Simulation summary

At the LDA level, wurtzite AlN with Ca on 16.7% of the cation sites and Ti on 16.7% of the cation sites ((0001) film at +2% biaxial strain, one quasi-random Al32Ca8Ti8N48 cell) (remark: not checked against measurements) shows a basal-plane static dielectric constant at fixed strain of 11.01 and a low-frequency dielectric constant for E ∥ c, clamped cell of 13.78.
According to r²SCAN+rVV10, AlN (wurtzite), Y content 4.17% of cation sites (zero external stress, random alloy modelled by one Al46Y2N48 SQS) has a basal-plane static dielectric constant at fixed strain of 8.12 and a low-frequency dielectric constant for E ∥ c, clamped cell of 9.63.
According to r2SCAN, Al0.67Sc0.33N (wurtzite), La content 8.33% of cation sites ((0001) film, 0% biaxial strain, one Al28Sc16La4N48 SQS) (remark: not checked against measurements) has a basal-plane static dielectric constant at fixed strain of 11.30 and a low-frequency dielectric constant for E ∥ c, clamped cell of 15.14.
According to LDA, wz-GaN:Zn,Ti with 16.7% Zn and 16.7% Ti as percentages of all cation sites (zero external stress, random alloy modelled by one Ga32Zn8Ti8N48 SQS) (remark: not checked against measurements) has a basal-plane static dielectric constant at fixed strain of 11.75 and a low-frequency dielectric constant for E ∥ c, clamped cell of 13.66.
According to LDA, AlN (wurtzite), In content 33.3% of cation sites ((0001) film, -2% biaxial strain, one Al32In16N48 SQS) (remark: not checked against measurements) has a basal-plane static dielectric constant at fixed strain of 9.07 and a low-frequency dielectric constant for E ∥ c, clamped cell of 10.36.
At the PBEsol level, AlN (wurtzite), Er content 8.33% of cation sites (zero external stress, random alloy modelled by one Al44Er4N48 SQS) shows a basal-plane static dielectric constant at fixed strain of 8.83 and a low-frequency dielectric constant for E ∥ c, clamped cell of 10.78.
According to r²SCAN+rVV10, wz-AlN:Ca,Si with 8.33% Ca and 8.33% Si as percentages of all cation sites ((0001) film, -3% biaxial strain, one Al40Ca4Si4N48 SQS) (remark: not checked against measurements) has a basal-plane static dielectric constant at fixed strain of 7.97 and a low-frequency dielectric constant for E ∥ c, clamped cell of 9.57.
According to LDA, ZnO (wurtzite), Be content 25% of cation sites ((0001) film, +3% biaxial strain, one Zn36Be12O48 SQS) (remark: not checked against measurements) has a basal-plane static dielectric constant at fixed strain of 9.68 and a low-frequency dielectric constant for E ∥ c, clamped cell of 10.39.
At the r2SCAN level, Zn0.67Mg0.33O (wurtzite), Be content 16.7% of cation sites (zero external stress, random alloy modelled by one Zn24Mg16Be8O48 SQS) (remark: not checked against measurements) shows a basal-plane static dielectric constant at fixed strain of 7.58 and a low-frequency dielectric constant for E ∥ c, clamped cell of 8.67.
At the PBEsol level, Al0.75Sc0.25N (wurtzite), Ga content 16.7% of cation sites ((0001) film, -1% biaxial strain, one Al28Sc12Ga8N48 SQS) (remark: not checked against measurements) shows a basal-plane static dielectric constant at fixed strain of 9.76 and a low-frequency dielectric constant for E ∥ c, clamped cell of 12.17.
According to r2SCAN, wz-AlN:Sr,Hf with 4.17% Sr and 4.17% Hf as percentages of all cation sites (zero external stress, random alloy modelled by one Al44Sr2Hf2N48 SQS) has a basal-plane static dielectric constant at fixed strain of 8.41 and a low-frequency dielectric constant for E ∥ c, clamped cell of 10.92.
According to r²SCAN+rVV10, AlN (wurtzite), Er content 16.7% of cation sites (zero external stress, random alloy modelled by one Al40Er8N48 SQS) has a basal-plane static dielectric constant at fixed strain of 8.87 and a low-frequency dielectric constant for E ∥ c, clamped cell of 11.01.
According to r²SCAN+rVV10, Al0.75Sc0.25N (wurtzite), La content 8.33% of cation sites ((0001) film, +2% biaxial strain, one Al32Sc12La4N48 SQS) (remark: not checked against measurements) has a basal-plane static dielectric constant at fixed strain of 11.12 and a low-frequency dielectric constant for E ∥ c, clamped cell of 16.00.
At the PBEsol level, wz-GaN:Mg,Ta with 4.17% Mg and 2.08% Ta as percentages of all cation sites (zero external stress, random alloy modelled by one Ga45Mg2TaN48 SQS) (remark: not checked against measurements) shows a basal-plane static dielectric constant at fixed strain of 10.32 and a low-frequency dielectric constant for E ∥ c, clamped cell of 11.58.
At the PBEsol level, wurtzite Al0.75Sc0.25N doped with Hf (6.25% of cation sites), charge-compensated by cation vacancies (2.08% of cation sites) ((0001) film, -2% biaxial strain, one Al32Sc12Hf3N48 SQS) (remark: not checked against measurements) shows a basal-plane static dielectric constant at fixed strain of 9.86 and a low-frequency dielectric constant for E ∥ c, clamped cell of 14.61.
According to PBEsol, Ga0.75Sc0.25N (wurtzite), La content 16.7% of cation sites (zero external stress, random alloy modelled by one Ga28Sc12La8N48 SQS) (remark: not checked against measurements) has a basal-plane static dielectric constant at fixed strain of 14.58 and a low-frequency dielectric constant for E ∥ c, clamped cell of 18.08.